First-principles data

## monoclinic CaY5Se6 in C2/m
r²SCAN results
states at the Fermi level: 0.42 per eV per atom

## La3Ge6N11 in P4bm
r²SCAN+SOC results
r2SCAN gap with the coupling: 3.44 eV

## monoclinic Ba3Ga2Sn4 in C2/m
r²SCAN results
interband ε2 (3 eV): 14
interband ε2 (5 eV): 7.3

## monoclinic Ti3SnO8 in P2
GW (G0W0@r²SCAN) results
calculated least direct gap: 4.37 eV
quasiparticle weight at valence top: 0.74
quasiparticle weight at conduction bottom: 0.75
calculated band gap with spin-orbit coupling: 4.16 eV
calculated least direct gap with spin-orbit coupling: 4.37 eV

## tetragonal K3Sn2Br7 in I4/mmm
r²SCAN+rVV10 results
calculated least direct gap with spin-orbit coupling: 0.76 eV

## monoclinic Na4InNp3N8 in C2/m
r²SCAN results
volume: 14.3 Å³ per atom

## C4H6N2O7SSr in P-1
HSE results
calculated least direct gap: 4.44 eV
calculated band gap with spin-orbit coupling: 4.42 eV

## tetragonal Sr2Pt4SbAs3 in P-4m2
r²SCAN results
energy of formation: -0.80 eV per atom

## tetragonal In in I4/mmm
r²SCAN results
width of hyperbolic range: 0.00 eV
mean interband ε2 from 800 to 2500 nm: 33

## Ba4NiRh2Zn in P-6m2
r²SCAN+rVV10 results
electrons per atom (filled shells, Zn 3d): 10
band centre from the Fermi level (filled shells, Zn 3d): -7.30 eV

## monoclinic Cs6AuCl5 in C2/m
r²SCAN+SOC results
r2SCAN gap with the coupling: 4.06 eV

## tetragonal Ti5NiPd4 in P4/mmm
r²SCAN results
elastic constant (C11): 251 GPa
elastic constant (C12): 80.3 GPa
elastic constant (C13): 142 GPa
elastic constant (C33): 235 GPa
elastic constant (C44): 76.5 GPa
elastic constant (C66): 30.6 GPa

## tetragonal Ba2Pd4Ge3As in P-4m2
r²SCAN results
volume: 21.2 Å³ per atom

## trigonal CaHfIrO6 in P-31c
r²SCAN results
bulk modulus: 107 GPa

## SrMgCu4 in F-43m
r²SCAN results
electrons per atom (filled shells, Cu 3d): 9.8
band centre from the Fermi level (filled shells, Cu 3d): -2.94 eV

## trigonal Zn4V2O9 in P-3c1
r²SCAN results
hole mass (in the ab plane): 1.2 m_e
hole mass (along c): 17 m_e

## BaSb2O6 in P-31m
r²SCAN shifted to the HSE06 gap results
onset of direct absorption at 1 per μm: 5.36 eV
calculated onset above band gap: 0.53 eV
onset of direct absorption at 10 per μm: 5.69 eV
direct absorption at 589 nm: 0.00 per μm
efficiency of an ideal solar cell 0.5 μm thick by direct absorption: 0.0 %

## trigonal K3CdMn2F9 in P-3m1
HSE results
sizes of the largest moments within atomic spheres (Mn): 4.24 μB

## CrTi3Te6 in R-3
r²SCAN results
mean Bader charge (Cr): 0.95 e
mean Bader charge (Ti): 1.44 e
mean Bader charge (Te): -0.88 e

## hexagonal Mo3Se2S4 in P-6m2
r²SCAN+rVV10 shifted to the HSE06 gap results
calculated onset above band gap: 0.70 eV
onset of direct absorption at 10 per μm: 2.14 eV
direct absorption at 589 nm: 8.7 per μm
efficiency of an ideal solar cell 0.5 μm thick by direct absorption: 15.1 %

## orthorhombic LaNiAl in Pnma
r²SCAN results
electrons per atom (filled shells, Al 3p): 2.1
band centre from the Fermi level (filled shells, Al 3p): -2.49 eV

## hexagonal CaAgSn in P-6m2
r²SCAN results
elastic constant (C11): 122 GPa
elastic constant (C12): 49.2 GPa
elastic constant (C13): 26.4 GPa
elastic constant (C33): 61.5 GPa
elastic constant (C44): 32.8 GPa

## rhombohedral KBrO3 in R3m
r²SCAN results
mean Bader charge (K): 0.89 e
mean Bader charge (Br): 2.12 e
mean Bader charge (O): -1.01 e

## monoclinic Ga(NO2)(NO3)4 in C2
r²SCAN+rVV10 results
mean electron mass: 39.00 electron masses

## monoclinic Nb2SiTe4 in P21/c
r²SCAN+rVV10 results
gap slope with pressure: -17.3 meV/GPa
calculated gap slope with log volume: 0.53 eV
calculated least direct gap slope with log volume: -0.34 eV
hydrostatic bulk modulus: 30.5 GPa

## rhombohedral BaNiRhCu in R3m
r²SCAN results
width of hyperbolic range: 0.00 eV
mean interband ε2 from 800 to 2500 nm: 24

## rhombohedral LiSmS2 in R-3m
r²SCAN shifted to the HSE06 gap results
refractive index at long wavelengths: 2.34
electronic permittivity: 5.48
refractive index at 589 nm: 2.47
birefringence at long wavelengths: 0.099
birefringence at 589 nm: 0.118
Abbe number: 14

## monoclinic LiAgPu2Se4 in P2/m
r²SCAN results
nearest neighbours (Li–Se): 2.88 Å
nearest neighbours (Pu–Se): 2.90 Å
nearest neighbours (Ag–Se): 2.91 Å

## trigonal CsYMgI6 in P312
r²SCAN+rVV10 results
mean Bader charge (Cs): 0.85 e
mean Bader charge (Y): 1.99 e
mean Bader charge (Mg): 1.68 e
mean Bader charge (I): -0.75 e

## rhombohedral La8P3Se5 in R-3m
r²SCAN+rVV10 results
elastic constant (C11): 130 GPa
elastic constant (C12): 39.9 GPa
elastic constant (C13): 58.1 GPa
elastic constant (C33): 110 GPa
elastic constant (C44): 62.0 GPa
elastic constant (C14): -25.4 GPa

## LaNiSn in P-62m
r²SCAN results
mean Bader basin volume (La): 22.2 Å³
mean Bader basin volume (Ni): 18.6 Å³
mean Bader basin volume (Sn): 25.6 Å³

## rhombohedral Ti3NbV2(PO4)6 in R3
r²SCAN+U shifted to the HSE06 gap results
refractive index at 589 nm (across c): 1.62
refractive index at 589 nm (along c): 1.77